Q: What does r2SCAN meta-GGA give for Rh2VGa (Fm-3m)?
A: The maximum local magnetic moment is 1.61 Bohr magnetons, the saturation magnetization is 0.00 T, the unsigned degree of spin polarisation at EF is 0.0 % and the FM stabilisation energy against the most favourable competing order is -5 meV per magnetic atom.

Q: What does r2SCAN meta-GGA give for Hf2VN3 (P-3m1)?
A: The maximum local magnetic moment is 1.73 Bohr magnetons, the saturation magnetization is 0.00 T, the unsigned degree of spin polarisation at EF is 0.0 % and the FM stabilisation energy against the most favourable competing order is -174 meV per magnetic atom.

Task: estimate the r²SCAN+U result for NiF3 (P2/m).
Answer: maximum local magnetic moment 1.35 Bohr magnetons, saturation magnetization 0.21 T, unsigned degree of spin polarisation at EF 100 % and FM stabilisation energy against the most favourable competing order 20 meV per magnetic atom

Q: What does r²SCAN+U give for MnAg2CaCl6 (P21/m) (remark: the magnetic order is undecided)?
A: The maximum local magnetic moment is 4.50 Bohr magnetons, the saturation magnetization is 0.24 T and the FM stabilisation energy against the most favourable competing order is 0.0 meV per magnetic atom.

Task: estimate the r²SCAN+rVV10 result for marcasite-type sodium hyperoxide.
Answer: maximum local magnetic moment 0.31 Bohr magnetons, saturation magnetization 0.00 T and FM stabilisation energy against the most favourable competing order -10 meV per magnetic atom

Task: estimate the r2SCAN meta-GGA result for NbZrGdB6 (P63/mmc).
Answer: maximum local magnetic moment 6.93 Bohr magnetons, saturation magnetization 0.86 T, unsigned degree of spin polarisation at EF 13 % and FM stabilisation energy against the most favourable competing order 3 meV per magnetic atom

Q: What does r2SCAN meta-GGA give for Ir5Mn3P (P4/nmm)?
A: The maximum local magnetic moment is 3.50 Bohr magnetons, the saturation magnetization is 0.00 T, the unsigned degree of spin polarisation at EF is 0.0 % and the FM stabilisation energy against the most favourable competing order is -302 meV per magnetic atom.

Task: estimate the r2SCAN meta-GGA result for CrKTe2 (Fd-3m).
Answer: maximum local magnetic moment 3.40 Bohr magnetons and saturation magnetization 0.30 T

Task: estimate the r2SCAN meta-GGA result for CuNpPO (P4/nmm).
Answer: maximum local magnetic moment 2.82 Bohr magnetons, saturation magnetization 0.00 T, unsigned degree of spin polarisation at EF 0.0 % and FM stabilisation energy against the most favourable competing order -11 meV per magnetic atom

Q: What does r²SCAN+U give for FeNa2F6 (P42/mnm) (remark: the magnetic order is undecided)?
A: The maximum local magnetic moment is 3.29 Bohr magnetons, the saturation magnetization is 0.39 T and the FM stabilisation energy against the most favourable competing order is 0.0 meV per magnetic atom.

Q: What does r2SCAN meta-GGA give for Gd4C2H2Se (P63/mmc) (remark: the magnetic order is undecided)?
A: The maximum local magnetic moment is 6.95 Bohr magnetons, the saturation magnetization is 0.00 T and the FM stabilisation energy against the most favourable competing order is 0.0 meV per magnetic atom.

Q: What does r²SCAN+U give for FeSmSrO4 (I4mm) (remark: 4f moments left out)?
A: The maximum local magnetic moment is 3.85 Bohr magnetons, the saturation magnetization is 0.00 T and the FM stabilisation energy against the most favourable competing order is -242 meV per magnetic atom.

Q: What does r2SCAN meta-GGA give for Bi4Mn (Cmmm)?
A: The maximum local magnetic moment is 4.06 Bohr magnetons, the saturation magnetization is 0.00 T, the unsigned degree of spin polarisation at EF is 0.0 % and the FM stabilisation energy against the most favourable competing order is -94.2 meV per magnetic atom.

Task: estimate the DFT (PBE) result for SnNiCo4Mn4 (R3m).
Answer: maximum local magnetic moment 3.16 Bohr magnetons, saturation magnetization 1.67 T, unsigned degree of spin polarisation at EF 100 % and FM stabilisation energy against the most favourable competing order 74 meV per magnetic atom

Q: What does r²SCAN+U give for RbMnZrF7 (Cmcm) (remark: the magnetic order is undecided)?
A: The maximum local magnetic moment is 4.30 Bohr magnetons, the saturation magnetization is 0.00 T and the FM stabilisation energy against the most favourable competing order is 0.0 meV per magnetic atom.

Task: estimate the r²SCAN+U result for Mn2ZnCl6 (P42/mnm).
Answer: maximum local magnetic moment 4.49 Bohr magnetons, saturation magnetization 0.00 T and FM stabilisation energy against the most favourable competing order -14 meV per magnetic atom